DFT results

Calculations on AuPd3Pt8 (C2/m) with r2SCAN yield an energy of formation of -0.01 eV per atom.

With SevenNet-l3i5+D3(BJ) (machine-learned potential), we obtain for Zn2SiO4 (Imma) an energy of formation of -1.95 eV per atom. Experiment gives Zn2SiO4 (willemite, R-3) a formation enthalpy of -1636.5 kJ/mol, or -2.423 eV/atom (298 K).

Calculations on Pb2SSe2Sn (Imm2) with SevenNet-l3i5 (machine-learned potential) yield an energy of formation of -0.51 eV per atom.

Calculations on CsLiMgTe2 (I-4m2) with WC yield an energy of formation of -1.07 eV per atom.

Calculations on CdPbAsSb (Cc) with SevenNet-0 (machine-learned potential) yield an energy of formation of 0.03 eV per atom.

With SCAN+rVV10, we obtain for Ge3O8Si (Immm) (remark: doubtful: it includes the strain energy of another functional's geometry) an energy of formation of -2.19 eV per atom.

With HSE06, we obtain for Al2Ga2In3Sb7 (I-4m2) an energy of formation of -0.24 eV per atom.

With HSE06, we obtain for Cu4PtTi (F-43m) an energy of formation of -0.27 eV per atom.